DFT results

Formula & Space group & measured & Theory & Remark & Result \\
\hline
tetragonal Sr$_4$CaCr$_2$O$_6$S$_2$ & P$\bar{4}$m2 & - & HSE06 hybrid DFT & - & computed minimum direct band gap 3.30 eV \\
hexagonal WS$_2$ & P$\bar{6}$m2 & WS2 (tungstenite, P63/mmc): density 7.7325 g/cm³ (X-ray) & r²SCAN+rVV10 & elastically unstable & D$_{calc}$ 6.93 g/cc \\